First-principles data

Calculations on a neutral osmium monovacancy in monoclinic RuOsSe4 (space group P2/m, #10) (24-atom cell, from the pure elements) with optPBE-vdW yield a formation energy E_f of 0.97 eV.
With PBEsol, we obtain for neutral antisite gallium on the aluminum sublattice in tetragonal ordered In0.5Ga0.25Al0.25As (space group I-42m, #121) (40-atom cell, from the pure elements) a formation energy E_f of 0.28 eV.
Calculations on a neutral Co-on-Cu antisite in ZrCoCu2 (space group I4/mmm) (36-atom cell, from the pure elements) with HSE06 (remark: doubtful: it includes the strain energy of another functional's geometry) yield a formation energy E_f of 0.67 eV.
With SevenNet-0 (machine-learned potential), we obtain for a neutral gallium monovacancy in tetragonal GaNbO4 (space group I4_1md, #109) (36-atom cell, from the pure elements) (remark: doubtful) a formation energy E_f of 8.27 eV.
Calculations on a neutral molybdenum self-interstitial in trigonal Ta2VMoC2 (space group P3m1, #156) (24-atom cell, from the pure elements) with MS0 (remark: doubtful: it includes the strain energy of another functional's geometry) yield a formation energy E_f of 5.73 eV.
Calculations on a neutral cesium monovacancy (next to 3 As and 9 Cs) in hexagonal Cs3As (space group P6_3cm, #185) (24-atom cell, Cs-rich) with PBEsol yield a formation energy E_f of 0.91 eV.
With PBEsol, we obtain for a neutral bismuth monovacancy (site 1 of 2) in tetragonal Sr8PtBi5 (space group I-4, #82) (28-atom cell, from the pure elements) a formation energy E_f of 1.25 eV.
Calculations on a neutral Ta vacancy (site 2 of 3) in Ta7Nb9 (space group Pm-3m) (32-atom cell, Nb-rich) with OFR2 (remark: doubtful: it includes the strain energy of another functional's geometry) yield a formation energy E_f of 2.59 eV.
Calculations on a neutral bismuth monovacancy in monoclinic Ba4BiTeO (space group P2_1/m, #11) (28-atom cell, from the pure elements) with PBEsol yield a formation energy E_f of 3.32 eV.
With HSE06, we obtain for a neutral nitrogen monovacancy (site 3 of 6) in monoclinic Ga2AlN3 (space group Pm, #6) (24-atom cell, from the pure elements) (remark: doubtful: it includes the strain energy of another functional's geometry) a formation energy E_f of 4.27 eV.
Calculations on a neutral copper monovacancy (site 2 of 2) in orthorhombic La4Cu3S4O4 (space group Fmm2, #42) (30-atom cell, from the pure elements) with HSE06 (remark: doubtful: it includes the strain energy of another functional's geometry) yield a formation energy E_f of 1.72 eV.
With PBEsol, we obtain for neutral antisite germanium on the gold sublattice (next to 10 Au and 2 Ge) in tetragonal Au8Ge (space group I4/mmm, #139) (27-atom cell, Ge-rich) a formation energy E_f of 0.20 eV.
With PBEsol, we obtain for a neutral strontium self-interstitial in orthorhombic Sr2AuZn3 (space group Fmmm, #69) (36-atom cell, from the pure elements) a formation energy E_f of 2.01 eV.
With HSE06, we obtain for a neutral nickel monovacancy in cubic Ni6In2N (space group Fm-3m, #225) (36-atom cell, from the pure elements) (remark: doubtful: it includes the strain energy of another functional's geometry) a formation energy E_f of 0.74 eV.
With r2SCAN+D3(BJ), we obtain for a neutral In vacancy (site 2 of 2) in InGaBAs3 (space group P1) (24-atom cell, from the pure elements) (remark: doubtful: it includes the strain energy of another functional's geometry) a formation energy E_f of 2.25 eV.
Calculations on a neutral magnesium monovacancy in trigonal CaMgIn (space group P31m, #157) (27-atom cell, from the pure elements) with BLYP (remark: doubtful: it includes the strain energy of another functional's geometry) yield a formation energy E_f of 0.95 eV.